Mg2Rh2In in Immm, No. 71 by DFT-r2SCAN → stiffness coefficient c11 192 GPa, stiffness coefficient c12 115 GPa, stiffness coefficient c13 63.6 GPa, stiffness coefficient c22 219 GPa, stiffness coefficient c23 57.4 GPa, stiffness coefficient c33 106 GPa
Ti4C2O in C2/m, No. 12 by DFT-r2SCAN → stiffness coefficient c44 125 GPa, stiffness coefficient c55 98.7 GPa, stiffness coefficient c66 136 GPa, stiffness coefficient c15 26.7 GPa, stiffness coefficient c25 -29.0 GPa, stiffness coefficient c35 -47.3 GPa
MgTa2(P2O7)3 in P21/c by DFT-r2SCAN → stiffness coefficient c44 39.8 GPa, stiffness coefficient c55 44.1 GPa, stiffness coefficient c66 53.9 GPa, stiffness coefficient c15 22.4 GPa, stiffness coefficient c25 6.3 GPa, stiffness coefficient c35 23.2 GPa
YMgGe in Pnma by DFT-r2SCAN → stiffness coefficient c44 53.0 GPa, stiffness coefficient c55 48.6 GPa, stiffness coefficient c66 71.9 GPa
GaO in Imm2, No. 44 by DFT-r2SCAN → stiffness coefficient c11 214 GPa, stiffness coefficient c12 24.5 GPa, stiffness coefficient c13 67.0 GPa, stiffness coefficient c22 113 GPa, stiffness coefficient c23 44.1 GPa, stiffness coefficient c33 118 GPa
AuGeSb in C2, No. 5 by r²SCAN+rVV10 → stiffness coefficient c44 59.8 GPa, stiffness coefficient c55 48.1 GPa, stiffness coefficient c66 16.9 GPa, stiffness coefficient c15 -18.7 GPa, stiffness coefficient c25 -10.1 GPa, stiffness coefficient c35 -48.9 GPa
Ca3Mg4Au4 in Immm by DFT-r2SCAN → stiffness coefficient c11 75.3 GPa, stiffness coefficient c12 52.7 GPa, stiffness coefficient c13 44.7 GPa, stiffness coefficient c22 82.3 GPa, stiffness coefficient c23 34.0 GPa, stiffness coefficient c33 91.2 GPa
SrZrSe3 in Pnma, No. 62 by r²SCAN+rVV10 → stiffness coefficient c44 31.9 GPa, stiffness coefficient c55 26.7 GPa, stiffness coefficient c66 44.2 GPa
Zr2IrZn in P21/m by DFT-r2SCAN → stiffness coefficient c46 7.6 GPa
TiTaIr2 in P4/mmm, No. 123 by DFT-r2SCAN → stiffness coefficient c11 471 GPa, stiffness coefficient c12 129 GPa, stiffness coefficient c13 211 GPa, stiffness coefficient c33 418 GPa, stiffness coefficient c44 115 GPa, stiffness coefficient c66 75.5 GPa
MgAg3Ga7 in P3m1, No. 156 by DFT-r2SCAN (remark: elastically unstable) → stiffness coefficient c11 70.3 GPa, stiffness coefficient c12 73.9 GPa, stiffness coefficient c13 55.9 GPa, stiffness coefficient c33 112 GPa, stiffness coefficient c44 15.2 GPa, stiffness coefficient c14 -2.4 GPa
C4H14F2N2O10P2U2 in P-1 by r²SCAN+rVV10 → stiffness coefficient c11 35.4 GPa, stiffness coefficient c12 19.0 GPa, stiffness coefficient c13 11.5 GPa, stiffness coefficient c22 77.0 GPa, stiffness coefficient c23 16.6 GPa, stiffness coefficient c33 45.9 GPa
TaGe2 in I4/mmm, No. 139 by DFT-r2SCAN → stiffness coefficient c11 267 GPa, stiffness coefficient c12 124 GPa, stiffness coefficient c13 81.3 GPa, stiffness coefficient c33 357 GPa, stiffness coefficient c44 165 GPa, stiffness coefficient c66 178 GPa
Y5Ni2 in C2/c, No. 15 by DFT-r2SCAN → stiffness coefficient c44 24.0 GPa, stiffness coefficient c55 21.6 GPa, stiffness coefficient c66 8.0 GPa, stiffness coefficient c15 2.9 GPa, stiffness coefficient c25 -1.5 GPa, stiffness coefficient c35 -3.1 GPa
Ba2AlBiAs in P2_1/m, No. 11 by r²SCAN+rVV10 → stiffness coefficient c44 17.0 GPa, stiffness coefficient c55 12.3 GPa, stiffness coefficient c66 13.2 GPa, stiffness coefficient c15 4.0 GPa, stiffness coefficient c25 -3.0 GPa, stiffness coefficient c35 3.5 GPa
V4Mo3Al in P4/mmm by DFT-r2SCAN → stiffness coefficient c11 312 GPa, stiffness coefficient c12 183 GPa, stiffness coefficient c13 149 GPa, stiffness coefficient c33 333 GPa, stiffness coefficient c44 51.7 GPa, stiffness coefficient c66 102 GPa
Ti6PdC4 in Cmcm by DFT-r2SCAN → stiffness coefficient c44 100 GPa, stiffness coefficient c55 120 GPa, stiffness coefficient c66 148 GPa
Ba(PF6)2 in P1, No. 1 by r²SCAN+rVV10 → stiffness coefficient c11 36.2 GPa, stiffness coefficient c12 18.1 GPa, stiffness coefficient c13 10.8 GPa, stiffness coefficient c22 40.3 GPa, stiffness coefficient c23 9.3 GPa, stiffness coefficient c33 32.5 GPa
Rb2UO2Cl4·2H2O in P-1, No. 2 by DFT-r2SCAN → stiffness coefficient c24 0.0 GPa, stiffness coefficient c25 2.2 GPa, stiffness coefficient c26 0.8 GPa, stiffness coefficient c34 -1.0 GPa, stiffness coefficient c35 -1.3 GPa, stiffness coefficient c36 -0.7 GPa
AuGeF6 in P-1 by r²SCAN+rVV10 → stiffness coefficient c44 22.1 GPa, stiffness coefficient c55 31.5 GPa, stiffness coefficient c66 15.2 GPa, stiffness coefficient c14 -15.6 GPa, stiffness coefficient c15 9.7 GPa, stiffness coefficient c16 -0.6 GPa
Ca2CdP2 in Cmc2_1, No. 36 by DFT-r2SCAN → stiffness coefficient c44 33.0 GPa, stiffness coefficient c55 41.1 GPa, stiffness coefficient c66 39.2 GPa
C12H10O16Tb2 in P-1 by r²SCAN+rVV10 → stiffness coefficient c45 6.8 GPa, stiffness coefficient c46 2.0 GPa, stiffness coefficient c56 6.8 GPa
La2ScGa2 in C2/m by DFT-r2SCAN → stiffness coefficient c11 60.0 GPa, stiffness coefficient c12 48.4 GPa, stiffness coefficient c13 28.6 GPa, stiffness coefficient c22 87.7 GPa, stiffness coefficient c23 37.1 GPa, stiffness coefficient c33 94.7 GPa
FeCo6 in C2/m, No. 12 by DFT-r2SCAN → stiffness coefficient c11 402 GPa, stiffness coefficient c12 78.8 GPa, stiffness coefficient c13 135 GPa, stiffness coefficient c22 381 GPa, stiffness coefficient c23 151 GPa, stiffness coefficient c33 327 GPa